Computed values

HSE06 hybrid DFT gives a nearest-neighbor V$_{O}$–Ge$_{Si}$ pair in alpha-quartz SiO$_{2}$ (charge +1, spin 1/2, about C1 symmetry, nucleus: O with 2 Si at 1.61 Å, 4.28 Å from the atom with the most spin) (remark: this charge is never the stable one) a N$_{p}$↑ − N$_{p}$↓ in the atom's PAW sphere of 0.003 electrons.

harmonic transition-state theory on RPBE//rev-vdW-DF2 gives the reaction Cu(dmap)2* → Cu(CH3N(CH3)CH2CH(CH2)O)(dmap)* + H* on Al-terminated θ-CuAl2(001) precovered with 5.5 CH3 per nm² (1.83 nm² cell, dmap: 1-dimethylamino-2-propoxide) (remark: the surface itself rearranges; the layer rearranges into a higher form than its reference, and a lower one may exist; may be too fast, as any rise to the separated fragments isn't counted) a log10 of the rate constant of the forward reaction in s⁻¹ at 200 °C of -4.5, a log10 of the rate constant of the forward reaction in s⁻¹ at 300 °C of -1.5, a log10 of the rate constant of the forward reaction in s⁻¹ at 400 °C of 0.7 and a log10 of the reactive sticking coefficient at 300 °C, neglecting site blocking by the layer of -16.9.

HSE06 hybrid DFT gives polar orthorhombic (Pca21) HfO2 with N on 1.56% of the anion sites and F on 1.56% of the anion sites (zero stress, Hf$_{32}$O$_{62}$NF supercell, single domain, axis 1 ∥ long axis, axis 3 ∥ P (fluorite reference)) (remark: not checked against measurements) a piezoelectric coefficient e$_{33}$ of -1.18 C/m2, a piezoelectric coefficient e$_{31}$ of -1.81 C/m2, a piezoelectric coefficient e$_{32}$ of -1.37 C/m2, a piezoelectric coefficient e$_{15}$ of -0.31 C/m2 and a piezoelectric coefficient e$_{24}$ of 0.52 C/m2.

transition-state theory on r2SCAN+rVV10 gives an Ir monomer on Rh(100) (remark: this method missed its lab check on barriers; the program warned about an electronic state; functionals disagree on its spin; the prefactor is assumed, and may be tenfold off) a rate per path of the adatom exchange mechanism with a surface-layer atom at 25 °C of 0.00066 s⁻¹, a rate per path of the adatom exchange mechanism with a surface-layer atom at 100 °C of 0.87 s⁻¹, a rate per path of the adatom exchange mechanism with a surface-layer atom at 250 °C of 3100 s⁻¹ and a rate per path of the adatom exchange mechanism with a surface-layer atom at 400 °C of 290000 s⁻¹.

PBEsol on HSE06 geometries gives Cu$_{Si}$ in sinoite (Si$_{2}$N$_{2}$O) (charge -1, spin 1, about C1 symmetry, nucleus: N with 2 Si at 1.69 Å and 1 Cu at 1.89 Å, 1.89 Å from the atom with the most spin) an a$_{iso}$(¹⁴N) of 18.7 MHz, a nitrogen-14 anisotropic hyperfine parameter (A∥ − a)/2 of 5.46 MHz, a ¹⁴N NQCC of -1.64 MHz and a Voronoi spin population of the atom of 0.325 electrons.

PBEsol + Boltzmann transport gives ideal flat Al-terminated Ru$_{2}$Al$_{3}$(101) surface in the Os$_{2}$Al$_{3}$-type phase, free of adsorbates (cut leaving the top layer 0.60 Å over a (Ru) layer, smallest surface repeat unit) (remark: the same calculation in r2SCAN missed its lab check on pure metals) a non-specularity 1 − p of electron scattering (0 if specular) of 0.881, a (ρ$_{film}$ − ρ$_{0}$)·t/2 for a thick film with two identical surfaces, averaged over current directions of 38.42 μΩ cm nm, a thickness-normalized surface resistivity contribution, Δρ·t per surface, thick film, [010] current direction of 5.18 μΩ cm nm, a thickness-normalized surface resistivity contribution, Δρ·t per surface, thick film, [10$\bar{1}$] current direction of 71.67 μΩ cm nm, a degree of diffuse electron scattering 1 - p without relaxation (0 when purely specular) of 0.852 and a dρ/d(1/t) per surface in the thick-film limit for specularity parameter p = 0 of 43.61 μΩ cm nm.

DD-r2SCAN predicts that Si$_{N}$ in AlN (spin-polarized, total moment 1 μB at charge state 0 and 0 μB at charge state -1) has an ε(0/−) − E$_{v}$ of 3.48 eV and an E$_{c}$ − ε(0/−) of 3.17 eV.

r2SCAN with HSE06 band edges + a hydrogenic model with r2SCAN's band mass predicts that Sr on Cu's site in Cu2O in Pn-3m (in the growth that favours it most, with chemical potentials relative to the elements of -4.53 eV for Sr and 0 eV for Cu) (remark: not converged with the cell's size; not checked against measurements) has a formation energy at the VBM for charge state 0 of 2.66 eV.